Ga3PAs2 (P3m1), neutral As vacancy (site 2 of 2), under +0.5% of biaxial strain in the (0001) plane ({111} on the underlying cubic axes), 24-atom cell, from the pure elements | DFT (PBE) | formation energy: 2.88 eV
InGa$_{3}$Al$_{4}$P$_{6}$As$_{2}$ (Cm, #8) | mBJ | hole mass (harmonic mean over directions): 0.331 m_e
PdSe2 (Pa-3), (001) surface, 12.4 Å film | DFT (PBEsol) (remark: doubtful) | density of states within about 0.2 eV of the Fermi level: 0.474 states/eV per atom
ordered InP$_{0.75}$Sb$_{0.25}$ (I$\bar{4}$2m, #121) | PBE+D3(BJ) | bulk modulus: 58 GPa